trigonal Th2CH3 (space group No. 164) by DFT (r2SCAN) => shear modulus G 63.3 GPa, E 164 GPa
orthorhombic YBC (space group No. 63) by DFT (r2SCAN) => shear modulus G 79 GPa, E 196 GPa